BaCoCm₂S₅ (space group I4/mcm) was studied in r²SCAN, where its electron mass (in the ab plane) equals 1.9 m_e and its electron mass (along c) equals 0.54 m_e.

Within r2SCAN+rVV10, Ba₂MnTe₃ (space group Pnma) is found to have an electron mass (along b) of 0.41 m_e, an electron mass (along a) of 0.68 m_e and an electron mass (along c) of 0.81 m_e.

Within r2SCAN+rVV10, Bi₂Cl₉CsRb₂ (space group P-3m1) is found to have an electron mass (in the ab plane) of 0.70 m_e and an electron mass (along c) of 0.71 m_e.

Within r²SCAN, B₄EuO₁₂Sc₃ (space group C2/c) is found to have an electron mass (at 6° from the normal to the bc plane) of 47 m_e.

Within r²SCAN, BiCa₂NdO₆ (space group R3) is found to have an electron mass (in the ab plane) of 0.79 m_e and an electron mass (along c) of 0.87 m_e.

Within r²SCAN, CuGe₄O₁₂Yb₂ (space group P-1) is found to have an electron mass (at 8° from b) of 50 m_e.

Within r²SCAN, MgO₉Sb₂Sr₃ (space group P-3m1) is found to have an electron mass (in the ab plane) of 0.28 m_e and an electron mass (along c) of 0.37 m_e.

Within r²SCAN, IKO₆Rh (space group P312) is found to have an electron mass (in the ab plane) of 4.3 m_e.

CeN₂Zn (space group R-3m) was studied in r²SCAN, where its electron mass (in the ab plane) equals 7.1 m_e and its electron mass (along c) equals 3.4 m_e.

Cs₂F₇Ti (space group C2/c) was studied in r²SCAN, where its electron mass (along b) equals 8.4 m_e and its electron mass (at 3° from c) equals 28 m_e.

Within r2SCAN+rVV10, Ca₃Sb₂ (space group P-3m1) is found to have an electron mass (in the ab plane) of 0.75 m_e and an electron mass (along c) of 0.53 m_e.

Within r2SCAN+rVV10, Br₇Cs₂Mg₂Rb (space group I4/mmm) is found to have an electron mass (in the ab plane) of 0.34 m_e and an electron mass (along c) of 0.99 m_e.